Computed values

* aqueous [BF2(OH)(H2O)] complex, tetrahedral, S = 0: B3LYP-D4/C-PCM with 12 explicit outer waters average bond distance r(B–F) 1.423 angstrom, B–O(H) bond length (avg.) 1.416 angstrom, average boron–water bond length 1.514 angstrom, number of hydrogen bonds donated to outer-sphere water molecules 3, number of H-bonds accepted from outer-shell waters 3